crystal  symmetry  case  theory  remark  specific surface energy [J/m^2]
K3OBr  P4/mbm  (100) facet, film 18.2 angstroms in thickness  DFT (LDA)  doubtful: it includes the strain energy of another functional's geometry  0.32
CsCuSe  Cmcm  (100) facet, film 5.4 angstroms in thickness  DFT-PBEsol  -  0.22
MgPt2Al  P4/mmm  (110) facet, film 4.1 angstroms in thickness  r2SCAN+SOC  doubtful: it includes the strain energy of another functional's geometry  1.66
NiAuSn4  P4/mmm  (101) facet, film 11.2 angstroms in thickness  DFT-PBEsol  -  0.56
ordered Mg0.8Zn0.2Cu  P4/mmm  (110) facet, film 8.7 angstroms in thickness  SevenNet-0 (machine-learned potential)  -  0.81
KScS2  R-3m  (11-20) facet, film 7.6 angstroms in thickness  PET-OMAD-S+D3(BJ) (machine-learned potential)  -  0.91
V2WMo2  R-3m  (0001) facet, film 8.9 angstroms in thickness  DFT-PBEsol  -  3.40
ScAgSn  P-6m2  (11-20) facet, film 7.0 angstroms in thickness  WC  doubtful: it includes the strain energy of another functional's geometry  1.19
NaAgIn2Te4  I-42m  (100) facet, film 16.0 angstroms in thickness  DFT-PBEsol  -  0.51
SrGeN2  P21/c  (001) facet, film 10.5 angstroms in thickness  SCAN+rVV10  doubtful: it includes the strain energy of another functional's geometry  1.42
ordered Mg0.2Cd0.8O  I-4  (100) facet, film 11.8 angstroms in thickness  DFT-r2SCAN  doubtful: it includes the strain energy of another functional's geometry  1.63
ordered HgSe0.5Te0.5  Pmn21  (100) facet, film 6.7 angstroms in thickness  DFT-HSE06  doubtful: it includes the strain energy of another functional's geometry  0.15
M'-type ytterbium tantalate  -  (010) facet, film 5.3 angstroms in thickness  SevenNet-0+D3(BJ) (machine-learned potential)  -  0.74
SrCu2SiS4  I-42m  (100) facet, film 6.1 angstroms in thickness  DFT (LDA)  doubtful: it includes the strain energy of another functional's geometry  0.63
Sr2Sb  I4/mmm  (100) facet, film 4.9 angstroms in thickness  PET-MAD-S 1.6 (machine-learned potential)  -  0.42
V4Rh4Co  I4/mmm  (001) facet, film 7.3 angstroms in thickness  MACE-MPA-0 (machine-learned potential)  -  2.37